Computed values

[r2SCAN+rVV10 with HSE06 band edges] Ga2Te5 [I4/m], N on Te's site, site 8h at 0.19 0.33 0, in the growth that favours it most: formation energy at the VBM for charge state 0 = 3.35 eV, formation energy at the VBM for charge state -1 = 3.37 eV
[r2SCAN+rVV10 with HSE06 band edges] CdCsErTe3 [Cmcm, No. 63], cadmium on the cesium site (CdCs), optimal growth conditions for forming the defect: formation energy at the VBM for charge state +1 = 0.81 eV, formation energy at the VBM for charge state 0 = 1.42 eV, formation energy at the VBM for charge state -1 = 2.35 eV
[r2SCAN+rVV10 with HSE06 band edges] O8P2W [C2/m, No. 12], interstitial lithium (Li_i), optimal growth conditions for forming the defect (remark: further charges may be stable): formation energy at the VBM for charge state +1 = -2.52 eV, formation energy at the VBM for charge state 0 = 0.08 eV
[r2SCAN with HSE06 band edges] β-lithium orthotantalate, manganese on the lithium site (MnLi), at (0.18, 0.38, 0.36), Wyckoff 8f, defect E_form minimized over allowed chemical potentials: formation energy at the VBM for charge state +3 = -8.76 eV, formation energy at the VBM for charge state +2 = -6.57 eV, formation energy at the VBM for charge state +1 = -3.59 eV, formation energy at the VBM for charge state 0 = 1.41 eV, formation energy at the VBM for charge state -1 = 6.94 eV, formation energy at the VBM for charge state -2 = 12.87 eV
[r2SCAN with HSE06 band edges] Ge2MgO5 [P-1, No. 2], germanium on the magnesium site (GeMg), optimal growth conditions for forming the defect (remark: further charges may be stable): formation energy at the VBM for charge state +2 = -4.50 eV, formation energy at the VBM for charge state +1 = -1.04 eV, formation energy at the VBM for charge state 0 = 2.06 eV
[r2SCAN+rVV10 with HSE06 band edges] Ba3Cs2Cu2S10Sb2 [C2/m, No. 12], arsenic on the sulfur site (AsS), 8j site at (0.06, 0.14, 0.74), most favorable growth conditions for the defect (remark: further charges may be stable): formation energy at the VBM for charge state +1 = 0.47 eV, formation energy at the VBM for charge state 0 = 1.08 eV, formation energy at the VBM for charge state -1 = 2.37 eV
[r2SCAN with HSE06 band edges] 4H-ZnS [P63mc], Al on Zn's site, site 2a at 0 0 0, in the growth that favours it most: formation energy at the VBM for charge state +1 = -2.00 eV, formation energy at the VBM for charge state 0 = 1.37 eV, formation energy at the VBM for charge state -1 = 5.17 eV
[r2SCAN+rVV10 with HSE06 band edges] MoSe4W [Cmm2, No. 35], nitrogen on the selenium site (NSe), 4e site, x = 0, y = 0.38, z = 0.83, in the growth limit that most favours the defect: formation energy at the VBM for charge state 0 = 1.51 eV, formation energy at the VBM for charge state -1 = 1.84 eV
[r2SCAN with HSE06 band edges] BaTaF7 [Pa-3], Mo on Ta's site, in the growth that favours it most (remark: Its formation energy is below zero at every Fermi level, so either the crystal takes up this defect in bulk, or a competing phase that would limit it isn't listed): formation energy at the VBM for charge state +1 = -4.21 eV, formation energy at the VBM for charge state 0 = -0.13 eV, formation energy at the VBM for charge state -1 = 5.21 eV
[r2SCAN+rVV10 with HSE06 band edges] RbCdCl3 [Pnma], Y on Cd's site, in the growth that favours it most: formation energy at the VBM for charge state +1 = -2.99 eV, formation energy at the VBM for charge state 0 = 1.01 eV, formation energy at the VBM for charge state -1 = 5.68 eV
[r2SCAN with HSE06 band edges] NaPZn [P4/nmm, No. 129], magnesium on the sodium site (MgNa), optimal growth conditions for forming the defect: formation energy at the VBM for charge state +1 = 0.15 eV, formation energy at the VBM for charge state 0 = 1.90 eV
[r2SCAN with HSE06 band edges] Ca4O5Sr [C2/m, No. 12], fluorine on the oxygen site (FO), 4i site at (0.4, 0, 0.11), under the growth conditions most favorable for the defect (remark: further charges may be stable): formation energy at the VBM for charge state +1 = -3.41 eV, formation energy at the VBM for charge state 0 = 1.72 eV
[r2SCAN with HSE06 band edges] tetragonal strontium stannate, fluorine on the oxygen site (FO), under growth conditions most conducive to the defect, on the 4a site at (0, 0, 0.25): formation energy at the VBM for charge state +1 = -2.14 eV, formation energy at the VBM for charge state 0 = 1.33 eV
[r2SCAN with HSE06 band edges] BeCdSe2 [Pna21, No. 33], selenium self-interstitial (Se_i), optimal growth conditions for forming the defect: formation energy at the VBM for charge state +2 = 1.38 eV, formation energy at the VBM for charge state +1 = 1.66 eV, formation energy at the VBM for charge state 0 = 2.18 eV, formation energy at the VBM for charge state -1 = 5.05 eV, formation energy at the VBM for charge state -2 = 7.51 eV
[r2SCAN with HSE06 band edges] zinc cyanamide [I-42d, No. 122], lithium on the zinc site (LiZn), host decomposition products as atomic reservoirs (remark: further charges may be stable): formation energy at the VBM for charge state +1 = 2.71 eV, formation energy at the VBM for charge state 0 = 2.08 eV, formation energy at the VBM for charge state -1 = 3.17 eV
[r2SCAN+rVV10 with HSE06 band edges] Al2Mg2Se5 [P-3m1, No. 164], missing magnesium atom (VMg), optimal growth conditions for forming the defect: formation energy at the VBM for charge state +3 = 1.28 eV, formation energy at the VBM for charge state +2 = 1.36 eV, formation energy at the VBM for charge state -1 = 2.23 eV, formation energy at the VBM for charge state -2 = 3.33 eV